formula, symmetry, method, bulk modulus [GPa]
Cu3AgP8, P1, r2SCAN, 72
CaFe3NiP12, R-3, r2SCAN, 156
RhVO4, Imma, r2SCAN+U, 157
Be5Si2N6, C2/c, r2SCAN, 226
Ta5W4B2, P4/mbm, r2SCAN, 267
Ca5SnGeTe3, Amm2, r2SCAN, 41
MgTe7, C2, r2SCAN, 13
Nb4SiC3 MAX phase, -, r2SCAN, 253
Li5Ni4GaTi2O12, C2, r2SCAN, 159
PbAlAsO6, P312, r2SCAN+rVV10, 192
LiNi4H5, I4/m, r2SCAN, 161
CsCuPTeSe2, P21/c, r2SCAN, 17